Within GGA-PBEsol, the (010) surface of Sc6Ir5Pt [Cmmm] (19.9 Å film) is found to have a workfunction of 4.09 eV.
NiPt2(001) [I4/mmm] (slab thickness = 16.5 Å) was studied in rVV10, where its workfunction equals 5.78 eV.
Within HISS, the (11-20) surface of Au5In2Sb2 [P-3m1] (8.2 Å film) (remark: doubtful: the cells may differ in a second way, such as a distortion that only some of them made, so their differences needn't come from the stated change) is found to have a workfunction of 4.40 eV.
AuRhMg2(110) [P4/mmm] (slab thickness = 6.9 Å) was studied in MS-B86bl, where its workfunction equals 4.16 eV.
Ir5Cr(110) [P4/mmm] (slab thickness = 3.8 Å) was studied in r²SCAN (remark: doubtful: the cells may be in different spin or electronic states, so their differences needn't come from the stated change), where its workfunction equals 5.52 eV.
ZnAg2Ca3(100) [Cmmm] (slab thickness = 7.7 Å) was studied in rev-vdW-DF2, where its workfunction equals 3.12 eV.
SnAl2Sr3Ge(100) [Imm2] (slab thickness = 10.8 Å) was studied in v2-sregTM, where its workfunction equals 3.51 eV.
Within r²SCAN, a slab model of the (11-20) surface of In3Te2 (thickness of about 9 Å, with substitution of the outermost In by Al) is found to have a workfunction of 4.24 eV.
The (110) surface of WPt5Zn4 [P4/mmm] (5.9 Å film) was studied in r2SCAN+rVV10, where its workfunction equals 4.91 eV.
SnTe2(0001) [P-3m1] (slab thickness = 11.3 Å) was studied in HSE, where its workfunction equals 5.07 eV.
Sn5AgSb4(100) [I4/mmm] (slab thickness = 6.0 Å) was studied in HISS, where its workfunction equals 4.40 eV.
Within GGA-PBEsol, In3Sc2(100) [P4/m] (slab thickness = 17.7 Å) is found to have a workfunction of 3.87 eV.